DFT results

We ran r²SCAN+rVV10 on Cs1 Cu2 H1 O2 (Cm) and found that its ρ_calc is 4.46 g/cm³, its energy relative to competing phases is 87 meV/atom and its cohesive energy is 3.75 eV/atom.
When Al2 Se4 Te1 (I4/m) is calculated with r²SCAN+rVV10, the ρ_calc is 4.56 g/cm³, the energy relative to competing phases is -5 meV/atom and the cohesive energy is 3.69 eV/atom.